We ran DFT (r2SCAN) on LiTiGe [Cmcm] and found that its cohesive energy per atom is 3.79 eV atom⁻¹. When orthorhombic Na6CuPd2O6 [#71] is calculated with DFT (r2SCAN), the cohesive energy per atom is 3.61 eV atom⁻¹. When rhombohedral Hf2NiAl3 [#166] is calculated with DFT (r2SCAN), the cohesive energy per atom is 5.27 eV atom⁻¹. We ran r2SCAN+rVV10 on rhombohedral Fe5Nb2O12 [#146] and found that its cohesive energy per atom is 5.88 eV atom⁻¹. When Mn6Fe3Ga [I41md] is calculated with DFT (r2SCAN), the cohesive energy per atom is 3.61 eV atom⁻¹ and the D(EF) is 0.701 per eV per atom. When monoclinic KLi4Br5 [#9] is calculated with DFT (r2SCAN), the cohesive energy per atom is 3.13 eV atom⁻¹. We ran DFT (r2SCAN) on monoclinic HB3O5 [#4] and found that its cohesive energy per atom is 6.11 eV atom⁻¹. We ran DFT (r2SCAN) on Ba2MgFeO6 [Fm-3m] and found that its cohesive energy per atom is 5.03 eV atom⁻¹. We ran DFT (r2SCAN) on triclinic LiSi2BO6 [#1] and found that its cohesive energy per atom is 6.22 eV atom⁻¹. When tetragonal CaNiSn [#129] is calculated with DFT (r2SCAN), the cohesive energy per atom is 3.61 eV atom⁻¹ and the D(EF) is 0.553 per eV per atom. We ran DFT (r2SCAN) on monoclinic KGeOsO5 [#15] and found that its cohesive energy per atom is 4.91 eV atom⁻¹. When orthorhombic CaO·H2O [#62] is calculated with DFT-PBE, the cohesive energy per atom is 4.29 eV atom⁻¹. Experimentally, Ca(OH)2 (P-3m1) has a cohesive energy of 2097.9 kJ/mol (298 K, standard enthalpy of atomisation). When rhombohedral MgCrV2O6 [#146] is calculated with DFT (r2SCAN), the cohesive energy per atom is 5.82 eV atom⁻¹. When tetragonal Rb2RuSF4 [#123] is calculated with r2SCAN+rVV10, the cohesive energy per atom is 3.94 eV atom⁻¹.